Computed values

1. tetragonal Na2AlGaSe4 (I-4): DFT-HSE06 (remark: doubtful: it includes the strain energy of another functional's geometry) energy of mixing from NaAlSe2 and NaGaSe2 in the I-42d structure 0.461 meV/atom